At the B3LYP-D4/C-PCM level, the first transition state in the aqueous cleavage of the Ge-Ge bond of Ge(OH)F2-GeH3 (a cluster model of germanium) by HF (3 further explicit waters, etchant at 1 mol/L, associative path; at this point: Ge-F forms and H transfer) shows a Ge–Ge distance to the leaving group of 2.439 Å, an imaginary-mode frequency νi (magnitude) of 154 cm⁻¹, a Ge···F distance for the bond being formed of 2.378 Å and an angle of the bond being formed to the leaving-group bond of 81 deg.
At the B3LYP-D4/C-PCM level, the third transition state in the aqueous cleavage of the Ge-Ge bond of Ge(OH)-Ge at a corner of a ten-atom cage cut from germanium and capped with H, as on a (111) face (a cluster model of germanium) by HF2⁻ (3 further explicit waters, etchant at 1 mol/L, associative path; at this point: 2 H transfers) shows a Ge–Ge distance to the leaving group of 3.921 Å and an imaginary-mode frequency νi (magnitude) of 675 cm⁻¹.